DFT results

magnesium metasilicate post-perovskite, Ni dopant on a Mg site, 1 in 10 by DFT-LDA => net μ_spin per cell 2 Bohr magnetons, largest local spin magnetic moment μ_spin 1.476 Bohr magnetons
beta-cristobalite silicon dioxide (I-42d, No. 122), Pd dopant on a Si site, 1 in 16 by DFT (PBEsol) => net μ_spin per cell 2 Bohr magnetons, largest local spin magnetic moment μ_spin 0.779 Bohr magnetons